First-principles data

monoclinic Cs7Cu6F19 (P21/c) was studied in DFT-HSE06, where its calculated smallest direct band-gap energy Eg,dir equals 4.70 eV.